Calculated properties

Within harmonic transition-state theory on rev-vdW-DF2, the dissociation of adsorbed AlH(CH₃)₂ into adsorbed Al(CH₃)₂ and H on Al/Rh-terminated RhAl(110) at a preadsorbed Rh coverage of 15.8 nm⁻² (surface cell area 1.01 nm²) (remark: this method missed its lab check on clean surfaces' barriers; a bond is so stretched that an adsorbate may be little more than its pieces; a pose with a barely broken bond is lower; an adsorbed state may be short-lived; it may split as it lands) is found to have a log10 of the forward rate constant in s⁻¹ at 200 °C of 12.0, a log10 of the forward rate constant in s⁻¹ at 300 °C of 12.2 and a log10 of the forward rate constant in s⁻¹ at 400 °C of 12.4. AlHF₂* → AlF₂* + H* on Pt(111) was studied in harmonic transition-state theory on rev-vdW-DF2 (remark: this method missed its lab check on barriers; the saddle is mainly another motion than the bond's breaking), where its log10 of the forward rate constant in s⁻¹ at 200 °C equals 12.6, its log10 of the forward rate constant in s⁻¹ at 300 °C equals 12.6, its log10 of the forward rate constant in s⁻¹ at 400 °C equals 12.7, its log10 of the site-normalized backward rate constant in s⁻¹ at unit coverages, 300 °C equals -1.9 and its log10 of the probability of reaction per surface impingement from the gas at 300 °C equals 0.0. Within harmonic transition-state theory on r²SCAN+rVV10//rev-vdW-DF2, the elementary step SiHF₃* → SiF₃* + H* at the Co/Si-terminated (110) surface of CoSi₂ (remark: the same calculation in rev-vdW-DF2 missed its lab check on barriers; it probably has a faster way to split) is found to have a log10 of the forward rate constant in s⁻¹ at 200 °C of 6.9, a log10 of the forward rate constant in s⁻¹ at 300 °C of 7.8, a log10 of the forward rate constant in s⁻¹ at 400 °C of 8.4, a log10 of the site-normalized backward rate constant in s⁻¹ at unit coverages, 300 °C of 0.0 and a log10 of the probability of reaction per surface impingement from the gas at 300 °C of -5.1. Within harmonic transition-state theory on optB88-vdW//rev-vdW-DF2, the elementary step Ti(CH₃)* → Ti(CH₂)* + H* at the Si/Ti-terminated (0001) surface of Ti₅Si₃ (remark: the same calculation in rev-vdW-DF2 missed its lab check on barriers; the program warned about an electronic state) is found to have a log10 of the forward rate constant in s⁻¹ at 200 °C of 4.9, a log10 of the forward rate constant in s⁻¹ at 300 °C of 6.3, a log10 of the forward rate constant in s⁻¹ at 400 °C of 7.2 and a log10 of the site-normalized backward rate constant in s⁻¹ at unit coverages, 300 °C of -1.3. Within harmonic transition-state theory on optB88-vdW//rev-vdW-DF2, the reaction CH3C(O)2CHC(C)O* → CH3C(O)2CHCO* + C* on Rh(100) (remark: the same calculation in rev-vdW-DF2 missed its lab check on barriers) is found to have a log10 of the forward rate constant in s⁻¹ at 200 °C of 4.6, a log10 of the forward rate constant in s⁻¹ at 300 °C of 6.1, a log10 of the forward rate constant in s⁻¹ at 400 °C of 7.3 and a log10 of the site-normalized backward rate constant in s⁻¹ at unit coverages, 300 °C of -2.5. the reaction Al(CH3CH(CH2)CH3)I2* → Al(CH3CH(CH2)CH3)I* + I* on Al/Cu-terminated η2-CuAl(001) (axes b < c < a) was studied in harmonic transition-state theory on RPBE//rev-vdW-DF2 (remark: no saddle was found on the path), where its log10 of the forward rate constant in s⁻¹ at 200 °C equals 10.8, its log10 of the forward rate constant in s⁻¹ at 300 °C equals 11.4, its log10 of the forward rate constant in s⁻¹ at 400 °C equals 11.8, its log10 of the site-normalized backward rate constant in s⁻¹ at unit coverages, 300 °C equals 11.7 and its log10 of the probability of reaction per surface impingement from the gas at 300 °C equals 0.0. Within harmonic transition-state theory on RPBE//rev-vdW-DF2, the reaction Al(C2H5)3* → Al(C2H5)2* + C2H5* on Al-terminated θ-CuAl2(001) precovered with 2.2 Me-amd per nm² (1.83 nm² cell, Me-amd: N,N'-dimethylacetamidinate) (remark: the surface itself rearranges; the layer has a lower arrangement that the search missed; the barrier may be too high, as the path starts above the reactants' lowest state; the saddle has no imaginary mode on a rigid slab; the layer rearranges into a higher form than its reference, and a lower one may exist; may be too fast, as any rise to the separated fragments isn't counted; the reactant is unbound in this method, so this means little) is found to have a log10 of the forward rate constant in s⁻¹ at 200 °C of -1.6, a log10 of the forward rate constant in s⁻¹ at 300 °C of 0.5 and a log10 of the forward rate constant in s⁻¹ at 400 °C of 2.1. Within harmonic transition-state theory on r²SCAN+rVV10//rev-vdW-DF2, the reaction CHC(C)O* → CCO* + CH* on Al/Ru-terminated RuAl(110) (remark: the same calculation in rev-vdW-DF2 missed its lab check on barriers; the slab's lower magnetic state isn't used) is found to have a log10 of the forward rate constant in s⁻¹ at 200 °C of 11.9, a log10 of the forward rate constant in s⁻¹ at 300 °C of 12.1, a log10 of the forward rate constant in s⁻¹ at 400 °C of 12.3 and a log10 of the site-normalized backward rate constant in s⁻¹ at unit coverages, 300 °C of 3.7. the reaction HMe-amd* → Me-amd* + H* on Co(0001) (HMe-amd: N,N'-dimethylacetamidine, Me-amd: N,N'-dimethylacetamidinate) was studied in harmonic transition-state theory on optB88-vdW//rev-vdW-DF2 (remark: the same calculation in rev-vdW-DF2 missed its lab check on barriers), where its log10 of the forward rate constant in s⁻¹ at 200 °C equals 10.1, its log10 of the forward rate constant in s⁻¹ at 300 °C equals 10.8, its log10 of the forward rate constant in s⁻¹ at 400 °C equals 11.3, its log10 of the site-normalized backward rate constant in s⁻¹ at unit coverages, 300 °C equals 5.1 and its log10 of the probability of reaction per surface impingement from the gas at 300 °C equals 0.0. the surface reaction CH₃OH_ads → CH₂OH_ads + H_ads on Ir(111) with 7.8 × 10¹⁴ cm⁻² of preadsorbed Cl (surface cell area 1.03 nm²) was studied in harmonic transition-state theory on RPBE//rev-vdW-DF2 (remark: the layer rearranges into a higher form than its reference, and a lower one may exist; the barrier may be too high, as the path starts above the reactants' lowest state; the search may have missed a lower arrangement of the layer; the reactant is unbound in this method, so this means little), where its log10 of the forward rate constant in s⁻¹ at 200 °C equals 2.8, its log10 of the forward rate constant in s⁻¹ at 300 °C equals 4.7 and its log10 of the forward rate constant in s⁻¹ at 400 °C equals 6.0. Within harmonic transition-state theory on r²SCAN+rVV10//rev-vdW-DF2, Co(CO)₂* → Co(CO)* + CO* on AlCl-precovered (5.5 nm⁻²) Al/Co-terminated CoAl(110) (surface cell area 0.91 nm²) (remark: the same calculation in rev-vdW-DF2 missed its lab check on clean surfaces' barriers; the layer rearranges into a higher form than its reference, and a lower one may exist; no saddle, as the path falls straight to the products; the slab's lower magnetic state isn't used) is found to have a log10 of the forward rate constant in s⁻¹ at 200 °C of 13.0, a log10 of the forward rate constant in s⁻¹ at 300 °C of 13.1 and a log10 of the forward rate constant in s⁻¹ at 400 °C of 13.0. cleavage of C₂H₅* into CH₃CH* + H* on a D0₂₃ ZrAl₃(110) slab terminated by Al was studied in harmonic transition-state theory on optB88-vdW//rev-vdW-DF2 (remark: the same calculation in rev-vdW-DF2 missed its lab check on barriers), where its log10 of the forward rate constant in s⁻¹ at 200 °C equals 0.0, its log10 of the forward rate constant in s⁻¹ at 300 °C equals 2.2, its log10 of the forward rate constant in s⁻¹ at 400 °C equals 3.7 and its log10 of the site-normalized backward rate constant in s⁻¹ at unit coverages, 300 °C equals 0.9.